Calculated properties

With HSE06, we obtain for pyrite platinum dinitride a theoretical smallest direct gap of 2.74 eV.
Calculations on Al1 Hf2 Ir1 Li2 Pt1 Sn1 (Cc, no. 9) with HSE06 yield a theoretical smallest direct gap of 2.04 eV and a theoretical band-gap energy (incl. SOC) of 1.76 eV.
Calculations on barium manganese oxide (BaMnO₂) (I-42d, no. 122) with HSE06 yield a theoretical smallest direct gap of 3.52 eV and a theoretical band-gap energy (incl. SOC) of 2.94 eV.
Calculations on sodium cyanamide (C2/m, no. 12) with HSE06 yield a theoretical smallest direct gap of 4.72 eV.